DFT results

Sr2STe (P4/mmm), on the lattice of Ba2STe / GGA-PBEsol (remark: without LO-TO splitting) / highest optical phonon frequency at Γ: 128 1/cm
ordered InP0.8As0.2 (#44) / PET-OMAD-S (machine-learned potential) (remark: without LO-TO splitting) / highest optical phonon frequency at Γ: 332 1/cm
ordered In0.75Al0.25P0.75As0.25 (#8), with the lattice vectors of In3AlP3Sb / r²SCAN (remark: without LO-TO splitting) / highest optical phonon frequency at Γ: 380 1/cm
SrCdIn (C2/m) / PET-OMat-S (machine-learned potential) (remark: without LO-TO splitting) / highest optical phonon frequency at Γ: 129 1/cm